Calculations on the NH-decorated oxygen vacancy close to the a-SiO2/a-InGaZnO4 interface in model 2 (1.3 Å deep in a-InGaZnO4, measured from interface 2) with TASK (remark: one site in one model; a metastable level in HSE06; the glass itself may hold the carrier; the passivant doesn't stay bonded at the defect; the defect moves or rebonds away from this site; a nearby site is lower; a lower state of another sort isn't counted; includes a wider rearrangement of the stack; an unsure charge correction; the same calculation in HSE06 missed its lab check) yield a transition level above valence band of amorphous InGaZnO4 (+4/+3) of 2.01 eV. Calculations on an O vacancy with added NH near the interface of amorphous Al2O3 on amorphous InGaZnO4 (6.4 Å deep in a-InGaZnO4, measured from interface 1) with HISS (remark: one site in one model; the passivant doesn't stay bonded at the defect; the defect moves or rebonds away from this site; includes a wider rearrangement of the stack; an unsure charge correction; its depth differs with its charge; the same calculation in HSE06 missed its lab check) yield a transition level above valence band of amorphous InGaZnO4 (+6/+4) of 1.53 eV.